Computed values

According to optB88-vdW, Sn2CGe in P-4m2, No. 115 has a volume per atom of 23 Å^3/atom. At the PBE level, Hf2Zr4C3N3 in C2/m, No. 12 (biaxially strained by +1.2% in the (100) plane) shows a volume per atom of 13 Å^3/atom. At the GLLB-SC level, Ag5PS4Cl2 in Amm2 (+1.6% biaxial strain in the (010) plane) shows a m_e* of 0.25 m₀. At the LDA level, Ti4CN3 in Cmmm, No. 65 shows an E_f of -1.9 eV per atom. According to SevenNet-l3i5 (machine-learned potential), ordered Mg0.5Zn0.5O in P3m1, No. 156 (biaxially strained by -1.5% in the (0001) plane) has a strain energy of 3.508 meV per atom and a mean in-plane normal stress in the tension-positive convention of -3.093 GPa. According to LDA, Hg3Sb in Pm-3m, No. 221 (constrained to the In3Sb lattice) has an average nearest-neighbor distance of 3.288 Å and an average distance from the Hg site to its 12 nearest neighbors of 3.288 Å. At the PBE level, TiReS2Se2 in P-6m2 (-2.25% biaxial strain in the (0001) plane) (remark: doubtful) shows a magnetic moment per atom of 0.0 Bohr magnetons per atom. According to PBE+D3(BJ), VSSe in P-6m2, No. 187 (ferromagnetic order) has a DOS near E_F (about ±0.2 eV) of 0.494 states/eV per atom, a spin polarisation in the vicinity of the Fermi level of -26.87 % and a highest spin moment of any atom of 0.752 Bohr magnetons. At the AM05 level, Sn3Si4Ge7 in R3m (R3m order with 29% unlike pairs) shows a volume per atom of 25 Å^3/atom. At the GFN1-xTB (tight binding) level, Pb3CdSe4 in C2/m, No. 12 (biaxially strained by +3% in the (100) plane) shows a volume per atom of 26 Å^3/atom. At the HSE06@PBE level, SiO2 in P6222 (at 6 GPa) shows a computed VBM–CBM gap of 7.6 eV. In the lab, SiO2 (phase not stated) at ambient pressure shows a band gap of 9.0 eV (indirect). At the PET-OMAD-S (machine-learned potential) level, In2GaBAs4 in I-4 shows a second-order elastic constant C44 of 46.79 GPa. At the MACE-MPA-0 (machine-learned potential) level, C54-titanium disilicide (uniaxial [100] strain of +1.5%) shows a strain energy of 2.291 meV per atom and a σ (uniaxial, tension positive) of 3.455 GPa. According to rigid-ion Morse (force field), titanium orthosilicate in Pmc21, No. 26 has a volume per atom of 19 Å^3/atom. At the PBEsol level, zincblende hafnium(III) nitride (biaxially strained by -1% in the (110) plane) shows a DOS near E_F (about ±0.2 eV) of 0.316 states/eV per atom, a ⟨v_F⟩ of 7.494 10⁵ m/s, a strain energy of 3.186 meV per atom and a mean in-plane normal stress in the tension-positive convention of -3.314 GPa. According to PBEsol, wurtzite gallium mononitride (biaxially strained by +1% in the (0001) plane) has a minimum optical phonon frequency ω_min at the Γ point (imaginary modes negative) of 139.5 cm⁻¹, a direction-averaged optical dielectric constant of 5.921 and a directionally averaged long-wavelength refractive index of 2.433. Experiment gives unstrained GaN (wurtzite, P63mc) an electronic permittivity of 5.4 and a refractive index of 2.4 (at 555 nm, 300 K). At the LDA level, trigonal tellurium in P3221, No. 154 (uniaxial [1-100] strain of -4.5%) (remark: doubtful: the gap is so narrow that the bands may be crossed or inverted) shows a computed E_g (direct) of 0.048 eV. In experiments on unstrained Te (P3121), the band gap is 0.33 eV (298 K). According to PBEsol, La3AgAu2O6 in C2/m, No. 12 has a volume per atom of 19 Å^3/atom. At the PET-OMAD-S (machine-learned potential) level, NbRu2Al in P4/mmm (remark: without LO-TO splitting) shows a top zone-centre optical mode of 378 cm⁻¹. According to SevenNet-l3i5 (machine-learned potential), HfWCN in P3m1 has an E_f of -0.7 eV per atom. At the r2SCAN level, zinc-blende GaBi in F-43m (-1.6% uniaxial strain along [001]) shows a computed VBM–CBM gap of 0.0 eV. According to PBE, tungsten monophosphide in P-6m2, No. 187 (biaxially strained by +1.5% in the (0001) plane) has a DOS near E_F (about ±0.2 eV) of 0.415 states/eV per atom, a ⟨v_F⟩ of 6.391 10⁵ m/s, a strain energy of 7.997 meV per atom and a mean in-plane normal stress in the tension-positive convention of 5.598 GPa. According to PBEsol, MgNiFe4O8 in R3m, No. 160 (remark: doubtful: the cells may be in different spin or electronic states, so their differences needn't come from the stated change) has a DOS near E_F (about ±0.4 eV) of 0.640 states/eV per atom, a spin polarisation in the vicinity of the Fermi level of -94.09 % and a highest spin moment of any atom of 3.369 Bohr magnetons. According to GFN1-xTB (tight binding), In3Al2P5 in Imm2 has a volume per atom of 24 Å^3/atom.